Computed values

HSE06 predicts that Ba2CaSe2F2 [P-4m2] has a mean atomic volume of 27.0 Å³/atom.